First-principles data

At the PBEsol level, Sn substituting for In in InAlN2 (R3m) (1 in 7) shows a substitution energy of 0.66 eV.